Calculated properties

Within HSE, V_O defect in the interface region of a-Al2O3 on a-In3GaZn2O8 (0.1 Å into the amorphous In3GaZn2O8 from interface 1, at a site bonded to 1 Al + 1 Ga + 1 In) (remark: one site in one model; one charge is only metastable; a lower structure may be missing; this method missed its lab check; includes rebonding) is found to have an energy of the vertical +1 → +2 charge transition level measured from the valence band edge of amorphous In3GaZn2O8 of 1.15 eV, a Franck-Condon shift in the final state of the +1 → +2 charge transition of 2.49 eV and a ΔQ (+2/+1) of 18.9 amu^½ Å.